First-principles data

Q: What does rev-vdW-DF2 give for CH3NCCH adsorbed on Ru(10-11)?
A: The smallest bond length between C of the adsorbate and Ru of the surface is 2.05 angstrom, the smallest bond length between N of the adsorbate and Ru of the surface is 2.11 angstrom, the intra-adsorbate C–H bond length is 1.10 angstrom, the carbon–carbon bond length in the adsorbate is 1.40 angstrom and the longest C-N bond length in the adsorbate is 1.47 angstrom.